DFT results

Task: estimate the HSE06 result for an Y-for-Ti substitution (Y_Ti) in anatase titanium dioxide (space group I41/amd) (total spin moment of 1 μB in the 0 charge state and 0 μB in the -1 charge state) (remark: the same atoms are lower as another defect; such barriers missed their lab check, and real ones can be far lower).
Answer: classical capture barrier from the configuration-coordinate curves (electron capture at charge 0) 0.26 eV

Q: What does HSE06 give for a S-for-O substitution (S_O) in ordered Hf0.5Zr0.5O2 (space group Pc) (O site, CN = 1 Hf + 2 Zr, ⟨d⟩ = 2.11 Å, M = 0 μB (q = 0) and 1 μB (q = -1), metastable geometry for q = 0) (remark: from an extrapolated curve; such barriers missed their lab check, and real ones can be far lower)?
A: The classical capture barrier from the configuration-coordinate curves (electron capture at charge 0) is 0.04 eV and the Marcus capture barrier (electron capture at charge 0) is 0.06 eV.